DFT results

When Cu3Ag (P-6m2) is calculated with DFT (PBEsol), the bulk resistivity at room temperature is 3 μΩ·cm.
We ran r2SCAN meta-GGA on LaAg3Si2 (No. 65) and found that its bulk resistivity at room temperature is 32 μΩ·cm.